Calculated properties

With harmonic transition-state theory on r2SCAN+rVV10//rev-vdW-DF2, we obtain for Rh(acac)3* decomposition to Rh(acac)2* and acac* over Rh(111) (acac: acetylacetonate) (remark: the same calculation in rev-vdW-DF2 missed its lab check on barriers; the energy of spin polarization is rev-vdW-DF2's; only an estimate, as no saddle converged; the slab's lower magnetic state isn't used) a log10 of the rate constant of the forward reaction in s⁻¹ at 200 °C of 3.7, a log10 of the rate constant of the forward reaction in s⁻¹ at 300 °C of 5.4, a log10 of the rate constant of the forward reaction in s⁻¹ at 400 °C of 6.6, a log10 kb (s⁻¹ per site, unit coverages) at 300 °C of -8.0 and a log10 of the reactive sticking probability at 300 °C of 0.0.
With PBE0-D3(BJ) on r2SCAN+rVV10 geometries, we obtain for the reaction Si-O + H2O → Si-OH + H-O of one molecule with one Si-O bond in P-doped amorphous SiO2 (PSG) with eight Si atoms for every P atom (simulation cell Si₃₂P₄O₇₄) (a single typical 1.6 Å bond between the attacked Si (bound to 4 O) and the leaving O (bound to 2 Si, bond angle 161°)) (remark: barely checked against measurements; the glass is a bond-switching model; probably about 0.2 eV too low, to judge by coupled cluster on molecules) an ETS (vs. free gas + empty glass) of 1.46 eV and an activation energy Ea from the lowest-energy pre-reaction state at the bond of 1.81 eV.
Calculations on a Si atom occupying an Al lattice site (Si_{Al}) in CsCl-type NiAl with RPBE (remark: not checked against measurements) yield a trace of the relaxation volume tensor of -2.2 Å3, a slope of the defect formation energy versus biaxial strain in the (001) plane (tensile positive) of 14 meV/% and a formation energy change per unit tensile strain under [100] uniaxial stress of 4 meV/%.
Calculations on the gas-phase dissociation C5F10O⁺ → CF3CFC(O)CF3⁺ (rearranged) + CF3 (parent molecule: perfluoro(3-methyl-2-butanone)) with ωB97M-V//ωB97X-D3(BJ) (remark: not checked against measurements) yield a dissociation energy (T = 0 K) of 2.33 eV.
With r2SCAN+rVV10, we obtain for Zr-substituted perovskite BaTiO₃ (7 Zr on Ti sites per 8 formula units) (single stress-free SQS cell, P1, axes apc ≤ bpc ≤ cpc) (remark: not checked against measurements; functionals disagree on whether it's polar; the cell is polar, so this may be a frozen ferroelectric's response; its symmetry isn't settled; includes local shifts around the defects) an ionic polarisation using formal charges of 3.2 μC/cm2.
Calculations on the gas-phase reaction AlCl3(AsH3) → AlCl3 + AsH3 with r2SCAN-D4//PBE0-D3(BJ) (remark: this method missed its lab check) yield a bond-breaking enthalpy at 298 K of 61.5 kJ mol⁻¹.
With CCSD(T)//ωB97X-D3(BJ), we obtain for the loss of H⁻ from CH₂FCH₂ on gas-phase electron attachment to leave neutral C₂H₃F (parent molecule: 2-fluoroethyl radical) (remark: not checked against measurements) a thermodynamic threshold (T = 0 K) of 0.63 eV.
Calculations on a surface Ge atom (bonded to H and 3 Si; level with the surface's top heavy atom) of (2×1)-reconstructed Si₀.₅Ge₀.₅(100) with each dimer atom capped by a single H with PBEsol ΔSCF on r2SCAN+rVV10 geometries (remark: one random arrangement of the alloy; a 3p hole stands in for the 3d one) yield an EB(Ge 3d5/2) (E_vac = 0, calibrated to one experimental line) of 33.88 eV and a XPS chemical shift of Ge 3d5/2 from the substrate component of 0.20 eV.
With RPBE, we obtain for a single Mo adatom at a close-packed step of fcc Co(100) (remark: the adatom is metastable, as it's lower once it enters or rearranges the surface) a step-foot site energy referenced to the terrace of -0.388 eV.
Calculations on interstitial Cu in alpha-SnO (space group P4/nmm) with DD-RSH-CAM yield a nearest-neighbour Cu–Sn distance, charge state +1 of 2.47 Å.
With ωB97M-V//r2SCAN+rVV10, we obtain for the ligand transfer F* + BBr3 → Br* + BFBr2, which hands Br to a top Al atom (originally bonded to 3 O and 3 F) on fluorinated α-Al₂O₃ (0001) surface with an F coverage of 15.3 nm⁻² (1.37 nm² surface cell) (remark: not checked against measurements) a ΔE_ads before reaction (negative if bound) of -0.37 eV and a reaction energy from the separated reactants to the separated products, in the surface's lowest form found of 0.62 eV.
Calculations on an intermediate species in the vapor-phase ligand exchange of MoO₂Cl₂ with BH₃ producing MoH(O)₂Cl and BH₂Cl (S = 0, new bonds formed and old bonds not yet broken) with ωB97X-D3(BJ) yield a r(Mo–Cl) of the scissile bond of 2.43 Å, a MBO of the Mo–Cl bond that breaks in the reaction of 0.60, a r(B–H) of the scissile bond of 1.29 Å, a MBO of the B–H bond that breaks in the reaction of 0.57, a r(Mo–H) for the bond made in the reaction of 1.88 Å and a Mayer bond index of the Mo-H bond that the reaction creates of 0.35.
With PBEsol + Kubo-Greenwood, we obtain for randomly distributed substitutional P on Si sites in TiSi₂ (space group Fddd, orthorhombic) (concentration 9% on the silicon sublattice, 6.2 per 100 sites overall, frozen ions, orientationally averaged) (remark: not checked against measurements; the extrapolation to zero broadening is over 20% unsure) a ρ0 of 10.3 micro-ohm cm and a residual resistivity per unit defect concentration of 1.7 μΩ cm per % of sites.
With RPBE, we obtain for an ordinary Si-O bond in the near-interface region of a-SiO₂ on a-InGaZnO₄, model 2 (2.1 Å into the amorphous SiO2 from interface 1, total charge 0, reaction: Si-O + HCl → Si-Cl + H-O) (remark: one path at one site in one model; may include a change elsewhere in the stack; not checked against measurements) an energy of the initial state with respect to the neutral site plus free HCl of 2.03 eV, an energy of the transition state with respect to the neutral site plus free HCl of 3.30 eV and a formation energy of the final state from the neutral site and gas-phase HCl of 2.88 eV.
Calculations on a single gas-phase pair of neutral Rb and Ag atoms (for the lowest-energy unrestricted determinant found) with scalar-relativistic CCSD(T) (remark: unlike r2SCAN's) yield a number of unpaired electrons (nα − nβ) at r = 0.45 Å of 2, a number of unpaired electrons (nα − nβ) at r = 0.5 Å of 0.00, a number of unpaired electrons (nα − nβ) at r = 0.6 Å of 0.00 and a number of unpaired electrons (nα − nβ) at r = 0.7 Å of 0.00.
With LDA, we obtain for HfO₂:Ce (Pca2₁, Ce on 6.25% of cation sites) (single-domain (111) epitaxial film at -1% in-plane biaxial strain, single Hf₃₀Ce₂O₆₄ SQS, 1 ∥ long axis, 3 ∥ polarization defined relative to the fluorite phase) (remark: not checked against measurements) an effective piezoelectric coefficient d33,f of a clamped film along the film normal of -2.23 pm/V.